First-principles data

crystal; case; theory; remark; thermochemical threshold E_th(0 K) [eV]
gas-phase DEA channel TaCl₅(py) + e⁻ → Cl⁻ + TaCl₄(py); py: pyridine; r2SCAN-D4//ωB97X-D3(BJ); not checked against measurements; 0.34
CH₃⁺ + H + 2e⁻ channel in electron ionization of gaseous CH₄; -; PBE0-D3(BJ)//ωB97X-D3(BJ); -; 14.32